Within DFT (PBE), NbCu (P63/mmc) is found to have a volume of 16.6 Å³/atom.

cubic Ag3NbS4 (#215) was studied in DFT (PBEsol), where its energy of formation equals -0.48 eV/atom.

LiPtGa2 (Fm-3m) was studied in DFT (PBE), where its lowest optical phonon at the zone centre (negative if imaginary) equals 125.8 cm⁻¹.

Within MACE-MPA-0 (machine-learned potential), orthorhombic As2GaIn2P (#44) (+0.5% biaxial strain in the (100) plane) is found to have a lowest optical phonon at the zone centre (negative if imaginary) of 57.38 cm⁻¹.

monoclinic AgTaW3 (#8) (-2% uniaxial strain along [001]) was studied in DFT (PBE) (remark: doubtful: the average over energy may be far from the value at the Fermi level itself, and can even change the other way), where its density of states within about 0.2 eV of the Fermi level equals 0.651 states/eV per atom.

B2 AuTi was studied in SCAN, where its net moment equals 0.53 μB/atom.

hexagonal AlGaIn2S6 (#187) was studied in DFT (PBEsol), where its lowest optical phonon at the zone centre (negative if imaginary) equals -120.4 cm⁻¹.

monoclinic Hf2Mo3N8Ti3 (#6) was studied in DFT (PBE), where its shortest distance from N to its first shell of neighbours equals 2.068 Å and its longest distance from N to its first shell of neighbours equals 2.537 Å.

Within DFT (PBE), rock-salt CV is found to have a density of 5.829 g/cm³, a mean distance to the nearest neighbour of 2.078 Å, a lattice constant a of 4.155 Å and a mean distance from the V site to its 6 nearest neighbours of 2.078 Å. When it is measured, the density is 5.71 g/cm³ (cubic, theoretical density) and a = 4.15 Å (NaCl type).

orthorhombic AsClCuGa (#24) was studied in rSCAN, where its hole mass (harmonic mean over directions) equals 0.869 m_e.

Within DFT (PBEsol), orthorhombic AlGaN3Y (#44) (at 4 GPa) is found to have a lattice constant a of 3.058 Å, a lattice constant b of 4.550 Å, a lattice constant c of 9.187 Å, a density of 5.915 g/cm³, a mean distance to the nearest neighbour of 2.072 Å and a mean distance from the Ga site to its 6 nearest neighbours of 2.190 Å.

hexagonal CHfWZr (#187) (-1% uniaxial strain along [0001]) was studied in r2SCAN meta-GGA, where its volume equals 16.3 Å³/atom.

orthorhombic Hf2O8TiW (#35) (-1.2% uniaxial strain along [001]) was studied in PET-OMat-S (machine-learned potential), where its energy relative to the unstrained cell equals 1.652 meV/atom and its uniaxial stress, positive in tension equals -3.659 GPa.

Within optB88-vdW, orthorhombic FeLiNbO4 (#74) (remark: doubtful: the run may have ended in a false, metastable or unconverged electronic or spin state) is found to have a theoretical band gap of 0.00 eV.

Within DFT (PBE), Mg7SiN6 (Ibam) (+1.6% biaxial strain in the (001) plane, other dimensions held) is found to have a mean distance to the nearest neighbour of 2.009 Å, a shortest distance from N to its first shell of neighbours of 1.774 Å and a longest distance from N to its first shell of neighbours of 2.259 Å.

A two-dimensional crystal of MoSSe (+4.8% biaxial strain in its plane) was studied in revPBE, where its ionization energy equals 5.31 eV.

Within DFT (PBE), rhombohedral Mg3O4Zn (#166) (-0.5% uniaxial strain along [11-20]) is found to have a lattice constant c of 29.59 Å, a density of 4.316 g/cm³, a mean distance to the nearest neighbour of 2.124 Å, a shortest distance from Zn to its first shell of neighbours of 2.157 Å, a longest distance from Zn to its first shell of neighbours of 2.172 Å and a mean transverse strain of 0.113 %.

Within DFT (PBEsol), β-Co is found to have an elastic Debye temperature of 538.7 K. Measurements on it find a Debye temperature of 410 K (cubic).

Within revPBE, CdI2-type HfS2 is found to have a theoretical band gap of 0.86 eV. In the lab, it shows a band gap of 1.96 eV (indirect).

trigonal LaO3Sc (#156) (at 3 GPa) was studied in DFT (PBEsol), where its change in volume equals -2.288 %.

Within r2SCAN meta-GGA, WMoO6 (Pc) (+3.6% shear strain between [001] and [010]) is found to have a theoretical smallest direct gap of 2.021 eV.

monoclinic MgO5Zn4 (#8) was studied in MACE-MPA-0 (machine-learned potential), where its lowest optical phonon at the zone centre (negative if imaginary) equals 102.0 cm⁻¹.

Within PBE+U, Ni2SeO6 (P42/mnm) is found to have a volume of 10.1 Å³/atom.

Within DFT-LDA, rhombohedral CrO2Pt (#166) (remark: not the ground state) is found to have a net moment of 0.74 μB/atom.

Within DFT-LDA, trigonal CdSSeZn (#156) is found to have a hole mass (harmonic mean over directions) of 0.261 m_e.

orthorhombic Mo3NbS8 (#25) was studied in GFN1-xTB (tight binding) (remark: doubtful: it relaxed to a cell whose proportions differ from the given one's by over 8%), where its density of states within about 0.4 eV of the Fermi level equals 0.309 states/eV per atom.

orthorhombic Ba2O6TiZr (#38) was studied in rev-vdW-DF2 (remark: doubtful), where its hole mass (harmonic mean over directions) equals 1.312 m_e.

Within r²SCAN+D3(BJ), cubic AlSb is found to have a theoretical smallest direct gap of 2.182 eV. In experiments on it, the smallest direct gap is 2.2 eV (Gamma-point gap).

monoclinic GeO6Si2 (#5) was studied in HSE06@PBE, where its theoretical band gap equals 6.49 eV.

orthorhombic Al4As3P (#38) was studied in PET-OMat-S (machine-learned potential), where its bulk modulus equals 71 GPa.

Within DFT (PBEsol), orthorhombic Li2NO2P (#36) (+2% biaxial strain in the (010) plane) is found to have a longest distance from P to its first shell of neighbours of 1.646 Å and a strain normal to the (010) plane of -1.047 %.

RhCu (Pmma) (+2.4% uniaxial strain along [010]) was studied in DFT (PBEsol), where its net moment equals 0.38 μB/atom.